Calculated properties

amorphous InGaZnO₄ (a-InGaZnO₄), In atom (bonded to 5 O; 3.13 Å from the defect) at interstitial H (charge -1; as H on metal; nearest metals In at 1.7 Å, Ga at 2.4 Å, In at 2.6 Å, In at 3.1 Å and In at 3.2 Å)
functional: LAK on r²SCAN geometries
remark: such values missed their lab check, which had only other elements; a learned potential made the glass; usually not the lowest form at this charge
¹¹⁵In NQCC (C_Q): -164 MHz

amorphous In-Ga-Zn oxide (In:Ga:Zn = 3:1:2), In atom (bonded to 6 O at 2.08 to 2.53 Å), defect-free, quenched sample 3
functional: r²SCAN
remark: such values missed their lab check, which had only other elements; a learned potential made the glass
¹¹⁵In NQCC (C_Q): 209 MHz
asymmetry parameter η of the electric field gradient tensor: 0.41

a-InZnO (In:Zn = 2:1), In atom (bonded to 6 O; to 5 O without the defect; 3.71 Å from the defect) at an O vacancy (charge 0; the missing O was bonded to 3 In; nearest metals In at 1.7 Å, In at 1.8 Å, In at 2.8 Å, In at 3.3 Å and In at 3.7 Å)
functional: LAK on r²SCAN geometries
remark: such values missed their lab check, which had only other elements; a learned potential made the glass
¹¹⁵In NQCC (C_Q): -219 MHz

amorphous In-Ga-Zn oxide (In:Ga:Zn = 4:1:1), In atom (bonded to 4 O; 3.72 Å from the defect) at an O vacancy holding one H (charge +1; as H on metal; the missing O was bonded to 2 In, 1 Ga and 1 Zn; nearest metals In at 2.1 Å, Ga at 2.1 Å, In at 2.2 Å, Zn at 2.4 Å and Zn at 3.4 Å)
functional: LAK on r²SCAN geometries
remark: such values missed their lab check, which had only other elements; a learned potential made the glass
¹¹⁵In NQCC (C_Q): -223 MHz

amorphous oxide with a metal composition of In:Ga:Zn = 1:1:4, In atom (bonded to 6 O at 2.08 to 2.36 Å), defect-free quenched configuration #4
functional: r²SCAN with semicore states
remark: such values missed their lab check, which had only other elements; a learned potential made the glass; the sign means little, as η is near 1
¹¹⁵In NQCC (C_Q): 258 MHz

a-InGaO (In:Ga = 1:1), In atom (bonded to 7 O; to 6 O without the defect; 2.94 Å from the defect) at interstitial H (charge -1; as a hydroxyl; nearest metals Ga at 2.3 Å, In at 2.5 Å, In at 2.7 Å, In at 2.7 Å and In at 2.9 Å)
functional: r²SCAN
remark: such values missed their lab check, which had only other elements; a learned potential made the glass; metals trap two of the electrons, and in HSE06 such forms are almost never as stable as charge +1
¹¹⁵In NQCC (C_Q): 239 MHz
asymmetry parameter η of the electric field gradient tensor: 0.17

amorphous oxide with a metal composition of In:Ga:Zn = 4:2:3, In atom (bonded to 5 O; 3.58 Å from the defect) at an O vacancy (charge +2; the missing O was bonded to 1 Ga and 2 Zn; nearest metals Zn at 2.0 Å, Ga at 2.1 Å, Zn at 2.3 Å, In at 3.5 Å and Ga at 3.6 Å)
functional: HSE06 on r²SCAN geometries
remark: such values missed their lab check, which had only other elements; a learned potential made the glass
¹¹⁵In NQCC (C_Q): 250 MHz

a-InGaO (In:Ga = 1:2), In atom (bonded to 5 O at 2.05 to 2.28 Å), defect-free quenched configuration #1
functional: HSE06 on r²SCAN geometries
remark: such values missed their lab check, which had only other elements; a learned potential made the glass
¹¹⁵In NQCC (C_Q): -221 MHz

a-InZnO (In:Zn = 5:1), In atom (bonded to 5 O at 2.08 to 2.25 Å), defect-free quenched configuration #1
functional: HSE06 on r²SCAN geometries
remark: such values missed their lab check, which had only other elements; a learned potential made the glass; the sign means little, as η is near 1
¹¹⁵In NQCC (C_Q): 140 MHz

amorphous oxide with a metal composition of In:Ga:Zn = 2:3:1, In atom (bonded to 6 O; 3.57 Å from the defect) at an O vacancy holding two H (charge 0; as two H on metals; the missing O was bonded to 1 In and 2 Ga; nearest metals Ga at 1.8 Å, In at 2.1 Å, Ga at 2.5 Å, Zn at 3.3 Å and Ga at 3.4 Å)
functional: HSE06 on r²SCAN geometries
remark: such values missed their lab check, which had only other elements; a learned potential made the glass
¹¹⁵In NQCC (C_Q): 126 MHz

amorphous In-Ga-Zn oxide (In:Ga:Zn = 5:1:6), In atom (neighbours O at 2.06, 2.10, 2.20 and 2.28 Å; H at 1.80 Å; nearest metal Zn at 2.97 Å; 1.8 Å from the defect) at an O vacancy holding one H (charge +1; as H on metal; the missing O was bonded to 2 In and 2 Zn; nearest metals Zn at 2.0 Å, In at 2.3 Å, Zn at 2.4 Å, In at 2.5 Å and Zn at 2.9 Å)
functional: LAK on r²SCAN geometries
remark: such values missed their lab check, which had only other elements; a learned potential made the glass
¹¹⁵In NQCC (C_Q): -221 MHz
asymmetry parameter η of the electric field gradient tensor: 0.42

a-InGaO (In:Ga = 3:1), In atom (bonded to 5 O; 3.85 Å from the defect) at an O vacancy holding one H (charge -1; as H on metal; the missing O was bonded to 4 In; nearest metals Ga at 1.6 Å, In at 2.2 Å, In at 2.3 Å, In at 2.6 Å and In at 3.7 Å)
functional: LAK on r²SCAN geometries
remark: such values missed their lab check, which had only other elements; a learned potential made the glass; it may ionize in a larger cell; metals trap two of the electrons, and in HSE06 such forms are almost never as stable as charge +1; the sign means little, as η is near 1
¹¹⁵In NQCC (C_Q): -230 MHz

a-InZnO (In:Zn = 1:2), In atom (bonded to 6 O; 2.37 Å from the defect) at an O vacancy (charge +2; the missing O was bonded to 4 In; nearest metals In at 2.4 Å, In at 2.4 Å, In at 2.5 Å, In at 2.7 Å and Zn at 3.0 Å)
functional: LAK on r²SCAN geometries
remark: such values missed their lab check, which had only other elements; a learned potential made the glass; the structure isn't a minimum in HSE06
¹¹⁵In NQCC (C_Q): 133 MHz

amorphous In₂O₃ (a-In₂O₃), In atom (bonded to 6 O; 3.85 Å from the defect) at an O vacancy holding one H (charge -1; as H on metal; the missing O was bonded to 3 In; nearest metals In at 1.4 Å, In at 1.9 Å, In at 2.3 Å, In at 3.1 Å and In at 3.8 Å)
functional: LAK on r²SCAN geometries
remark: such values missed their lab check, which had only other elements; a learned potential made the glass; metals trap two of the electrons, and in HSE06 such forms are almost never as stable as charge +1
¹¹⁵In NQCC (C_Q): -287 MHz

amorphous oxide with a metal composition of In:Ga:Zn = 10:1:1, In atom (bonded to 6 O at 2.09 to 2.29 Å), defect-free quenched configuration #1
functional: HSE06 on r²SCAN geometries
remark: such values missed their lab check, which had only other elements; a learned potential made the glass
¹¹⁵In NQCC (C_Q): 230 MHz

amorphous oxide with a metal composition of In:Ga:Zn = 3:1:1, In atom (bonded to 5 O; to 6 O without the defect; 2.33 Å from the defect) at an O vacancy (charge +2; the missing O was bonded to 3 In; nearest metals In at 2.1 Å, In at 2.2 Å, In at 2.3 Å, In at 3.2 Å and In at 3.3 Å)
functional: r²SCAN
remark: such values missed their lab check, which had only other elements; a learned potential made the glass
¹¹⁵In NQCC (C_Q): -243 MHz
asymmetry parameter η of the electric field gradient tensor: 0.33